interstitial H near the interface of amorphous Al2O3 on amorphous InGaZnO4, 0.5 Å into the amorphous InGaZnO4 from interface 1, bonded to 1 O at charge +1, bonded to 1 Ga + 1 Zn at charge -1; r2SCAN meta-GGA (remark: one site in one model; a metastable level in HSE06; the same calculation in HSE06 missed its lab check); Fermi level above the amorphous InGaZnO$_{4}$ VBM at which charge states 0 and -1 have equal formation energy 0.93 eV
near-interfacial V_O defect with one S atom added, a-SiO$_{2}$ on a-InGaZnO$_{4}$, within non-crystalline InGaZnO$_{4}$, 0.8 Å from interface no. 1; HISS (remark: one site in one model; a metastable level in HSE06; the glass itself may hold the carrier; the same calculation in HSE06 missed its lab check); Fermi level above the amorphous InGaZnO$_{4}$ VBM at which charge states +2 and +1 have equal formation energy 2.87 eV
H interstitial near the amorphous HfO$_{2}$/amorphous InGaZnO$_{4}$ interface, 5.4 Å deep in the amorphous InGaZnO$_{4}$ measured from interface #2, number of O bonds 1 for charge +1 e and 1 for charge -1 e; HSE06 hybrid DFT (remark: one site in one model; one charge is only metastable; the H stays a proton, with its electrons on the stack's own atoms; its depth differs with its charge; this method missed its lab check); Fermi level above the amorphous InGaZnO$_{4}$ VBM at which charge states +1 and 0 have equal formation energy 4.15 eV; trap level (+1/0) below E$_{C}$ of a-InGaZnO$_{4}$ -1.53 eV; Fermi level above the amorphous HfO$_{2}$ VBM at which charge states +1 and 0 have equal formation energy 3.60 eV; trap level (+1/0) below E$_{C}$ of a-HfO$_{2}$ 1.96 eV